{"formula": "α-cristobalite SiO2(101) with a single-silanol density of 4.9 nm⁻²", "case": "band of the antisymmetric Hf-O stretch of OH bonded to Hf (mixed with the bend of OH bonded to Hf; one mode per cell) at the reacting site before the step O-Hf(C5H5)(OH)2* + H2O → O-Hf(OH)3* + CpH (earlier: HfCp(NMe2)3 binds at O-H and loses NMe2 as HNMe2, then H2O replaces the grafted group's NMe2 with OH, releasing HNMe2 (twice)), computational cell 1.6 nm² in area", "xc": "PBEsol", "remark": "not checked against measurements", "I_IR per cell (E ⊥ surface) [km/mol]": 1.1}